Q: What does r2SCAN+rVV10 give for PrPmIn₂Te₄ [P2/m]?
A: The formation enthalpy is -1.16 eV atom⁻¹.